DFT results

formula	symmetry	system	method	result
Ga5AlN6	Cmmm	-	DFT-r2SCAN	lattice constant a 4.189 Å; lattice parameter b 12.58 Å; cell parameter along the c axis 4.188 Å; theoretical density 6.916 g/cc; mean nearest-neighbour (NN) spacing 2.081 Å; shortest Al nearest-neighbour distance 2.049 Å
CaCo2SiSb	#107	-2.4% equibiaxial strain in (001)	DFT-r2SCAN	lattice constant a 3.880 Å; cell parameter along the c axis 11.08 Å; theoretical density 6.129 g/cc; mean nearest-neighbour (NN) spacing 2.435 Å; shortest Sb nearest-neighbour distance 2.475 Å; longest Sb bond length in the first coordination shell 2.475 Å
NaScSe2	#160	-	DFT-r2SCAN	lattice constant a 3.904 Å; cell parameter along the c axis 21.25 Å; theoretical density 4.013 g/cc; mean nearest-neighbour (NN) spacing 2.788 Å; mean Na–neighbor distance (6 nearest neighbors) 3.024 Å
AgAlSiSe4	#82	-	DFT-HSE06	lattice constant a 5.842 Å; cell parameter along the c axis 10.23 Å; theoretical density 4.554 g/cc; mean nearest-neighbour (NN) spacing 2.360 Å
Si3MoRu2	#123	-	DFT-r2SCAN	lattice constant a 2.933 Å; cell parameter along the c axis 8.955 Å; theoretical density 8.243 g/cc; mean nearest-neighbour (NN) spacing 2.544 Å; mean Si–neighbor distance (8 nearest neighbors) 2.555 Å
In2GaTeSe2	P3m1	-	r2SCAN+D3(BJ)	lattice constant a 4.037 Å; cell parameter along the c axis 25.34 Å; theoretical density 5.431 g/cc; mean nearest-neighbour (NN) spacing 2.632 Å; shortest In nearest-neighbour distance 2.598 Å; longest In bond length in the first coordination shell 2.787 Å
Sc3ZnC	#221	-	DFT-r2SCAN	lattice constant a 4.494 Å; theoretical density 3.882 g/cc; mean nearest-neighbour (NN) spacing 2.433 Å
Rb3TaSe2Po2	Fmm2	-	DFT-PBEsol	lattice constant a 11.37 Å; lattice parameter b 12.76 Å; cell parameter along the c axis 8.838 Å; theoretical density 5.249 g/cc; mean nearest-neighbour (NN) spacing 2.848 Å